stannite Ag₂CdSnSe₄ was studied in DFT-PBEsol, where its mean atomic volume equals 27 Å³ per atom.

Within SevenNet-l3i5 (machine-learned potential), ordered Cd₀.₅Mg₀.₅Te (P4/mmm, #123) is found to have a mean atomic volume of 28 Å³ per atom.

Within DFT (LDA), TaVWRu (P4mm, #99) is found to have a mean atomic volume of 15 Å³ per atom.

Zn₂SO (Pm, #6) was studied in MACE-MPA-0 (machine-learned potential), where its mean atomic volume equals 16 Å³ per atom.

Sc2AlN3 (I4/mmm) was studied in DFT-PBEsol, where its mean atomic volume equals 10 Å³ per atom.

Sr₄Au (P2/m, #10) was studied in DFT (r2SCAN), where its mean atomic volume equals 49 Å³ per atom.

CaAg₄P₂ (Cmmm, #65) (under 10 GPa) was studied in SOGGA, where its mean atomic volume equals 16 Å³ per atom.

BeMgZn₂S₄ (P4̄2m, #111) (-1.5% equibiaxial strain in (100)) was studied in DFT-PBEsol, where its mean atomic volume equals 18 Å³ per atom.

Within DFT (r2SCAN), Pb₃SeTe₂ (P3̄m1, #164) is found to have a mean atomic volume of 33 Å³ per atom.

Within DFT (r2SCAN), Ti₄FeNi (P4/mmm, #123) is found to have a mean atomic volume of 14 Å³ per atom.

Within DFT-PBEsol, Sr₃MoO₆ (C2/m, #12) is found to have a mean atomic volume of 15 Å³ per atom.

Zr₃RhAl₃Ge₂ (P6̄2m, #189) was studied in DFT (r2SCAN), where its mean atomic volume equals 17 Å³ per atom.

Within DFT-PBEsol, AcAgOTe (P4/nmm, #129) is found to have a mean atomic volume of 23 Å³ per atom.

Zn₆S₃Se₂Te (P3m1, #156) was studied in hybrid DFT (HSE06), where its mean atomic volume equals 22 Å³ per atom.

Within SevenNet-l3i5 (machine-learned potential), TaRuIrCo (Pmmm, #47) is found to have a mean atomic volume of 14 Å³ per atom.

ordered Nb₀.₅Ta₀.₅Mo₂ (Cmm2, #35) was studied in DFT (r2SCAN), where its mean atomic volume equals 16 Å³ per atom.